compound  symmetry  case  experiment  method  remark  result
Pd6InSb  I4/mmm  -  -  r²SCAN+SOC  doubtful: it includes the strain energy of another functional's geometry  energy of formation -0.32 eV/atom
BaCa2P2(10-11)  P-3m1  14.5 Å film  -  HSE06 hybrid DFT  -  electron affinity 1.47 eV
Cu2CdGeSe2S2  Fmm2  -  -  SCAN+rVV10  -  onset of strong absorption (10 per μm) 1.513 eV; reflectance at 589 nm 27.18 %; refractive index at 589 nm 2.839; extinction coefficient at 589 nm 0.926; refractive index at 193 nm 2.257; extinction coefficient at 193 nm 1.721
lithium peroxide  P4_2/mnm  V_O^{0}, 32-atom cell, Li-rich  -  r2SCAN meta-GGA  -  defect formation energy -2.27 eV
La2YScO6  R3  Ti_La (site 2 of 2), 1 in 6  -  r2SCAN meta-GGA  -  substitution energy 1.32 eV
WReS2Se2  Cm  -  -  MS-B86bl  -  density of states within about 0.2 eV of the Fermi level 0.436 states/eV per atom
LuHf2In5  Cmmm  -  -  r²SCAN+SOC  -  density of states within about 0.4 eV of the Fermi level 0.567 states/eV per atom
Fe4Co3Pd(100)  I4/mmm  3.8 Å film  -  HISS  -  density of states within about 0.2 eV of the Fermi level 0.100 states/eV per atom; spin polarisation near the Fermi level 89.86 %; largest spin moment on one atom 3.361 μB
ordered MoS0.5Te1.5  C2/m  2D sheet, 1 layer  -  HSE06 hybrid DFT  -  computed band gap 1.57 eV
body-centered cubic gold(311)  -  3.4 Å film  Au (phase not stated): work function = 5.1 eV (typical value, very clean surface)  r2SCAN meta-GGA  doubtful  work function 5.19 eV
stannite Cu2ZnSiTe4  I-42m  Nb substituting for Si, 1 in 4  -  r²SCAN+D3(BJ)-ATM  -  net spin moment of the cell 1 μB; largest spin moment on one atom 0.864 μB
double perovskite La2NiTiO6(010)  -  5.5 Å film  -  optPBE-vdW  doubtful: it includes the strain energy of another functional's geometry  surface energy 1.21 J/m2
SrLa2SnO6  R3  -  -  HSE06 hybrid DFT  -  volume 15.8 Å³/atom
MgGa2SnAs4  I-42m  -  -  r²SCAN+D3(BJ)  doubtful: it includes the strain energy of another functional's geometry  energy of formation -0.40 eV/atom
La3Y2  -  film with its surfaces parallel to the (10-11) planes, about 9 Å thick ({733} on the underlying cubic axes), with Lu for the outermost Y  -  HISS  -  work function 3.16 eV
In2PBi  I-42d  V_Bi^{0}, 32-atom cell, from the pure elements  -  DFT-LDA  doubtful: it includes the strain energy of another functional's geometry  defect formation energy 2.45 eV
ZrNbV4  F-43m  Ta_V, 1 in 16  -  rMS-RPBEl  doubtful: it includes the strain energy of another functional's geometry  substitution energy 0.13 eV
La6IrCoPt2  R3  -  -  HSE06 hybrid DFT  -  density of states within about 0.4 eV of the Fermi level 0.629 states/eV per atom
Ta2Nb5  I4/mmm  V_Nb^{0} (site 3 of 3), 35-atom cell, Nb-rich  -  r2SCAN meta-GGA  -  defect formation energy 2.92 eV
Hf3Zr3ZnBi2  P31m  Sn substituting for Bi, 1 in 12  -  r2SCAN meta-GGA  -  density of states within about 0.4 eV of the Fermi level 0.565 states/eV per atom
Pb4SnSe4Te(010)  Cm  4.3 Å film  -  MACE-MPA-0 (machine-learned potential)  -  surface energy 0.16 J/m2
Tl3AsS3  R3m  Sn_As, under +1.6% of biaxial strain in the (0001) plane, 1 in 4  -  LAK  doubtful: it relaxed to a cell whose proportions differ from the given one's by over 8%  computed widest gap near the Fermi level 0.833 eV; computed gap between filled and empty levels 0.833 eV
Ta5Nb3C2N2  P3m1  Hf_Nb (site 1 of 3), 1 in 12  -  optB88-vdW  -  density of states within about 0.4 eV of the Fermi level 0.375 states/eV per atom
MnFe8  I4/mmm  -  -  GGA-PBEsol  -  volume 10.8 Å³/atom
CaScAu4  -  film with its surfaces parallel to the (110) planes, about 10 Å thick  -  HSE06 hybrid DFT  -  density of states within about 0.2 eV of the Fermi level 0.428 states/eV per atom
Ag2CdSiSe2Te2  C2  -  -  GGA-PBEsol  -  computed widest gap near the Fermi level 0.328 eV; computed gap between filled and empty levels 0.328 eV
PtAgCu2  R-3m  -  -  PET-OMat-S (machine-learned potential)  -  elastic constant C44 37.43 GPa; Poisson's ratio (Hill average) 0.352; longitudinal speed of sound in a polycrystal 4.131 km/s; transverse speed of sound in a polycrystal 1.972 km/s; elastic Debye temperature 271.5 K
chalcopyrite zinc silicon phosphide  -  Rh_Zn, 1 in 8  undoped ZnSiP2 (I-42d): band gap = 2.13 eV (77 K, pseudodirect or indirect, weak, E perpendicular to c, possibly defect-related, absorption)  DD-r²SCANH  doubtful  computed widest gap near the Fermi level 0.431 eV; net spin moment of the cell 1 μB; largest spin moment on one atom 0.370 μB
Mg5Pd6Sn  P2/m  Au_Pd (next to 7 Mg, 6 Pd and 1 Sn), 1 in 12  -  r2SCAN meta-GGA  -  substitution energy 0.32 eV
Co3NiSe8  C2/m  -  -  HSE06 hybrid DFT  doubtful: it includes the strain energy of another functional's geometry  energy of formation -0.29 eV/atom
BeCN2  I-4m2  Ge_C, 1 in 9  -  GGA-PBEsol  -  computed widest gap near the Fermi level 2.503 eV; computed gap between filled and empty levels 2.503 eV
Zr4Cu3AuAlGa3  R3m  -  -  GGA-PBEsol  -  volume 18.1 Å³/atom